Computed values

Q: What does ωB97X-D3(BJ) give for the post-reaction complex for the gas-phase ligand metathesis ReF₆ + Al(CH₃)₃ → Re(CH₃)F₅ + Al(CH₃)₂F (multiplicity: doublet)?
A: The Re-F internuclear distance for the bond broken in going from reactants to products is 2.12 Å, the Mayer bond order of the reaction's scissile Re–F bond is 0.41, the Al-C internuclear distance for the bond broken in going from reactants to products is 4.20 Å, the Mayer bond order of the reaction's scissile Al–C bond is 0.00, the separation of the rhenium and carbon atoms between which the reaction forms a bond is 2.11 Å and the MBO of the Re–C bond that forms in the reaction is 1.03.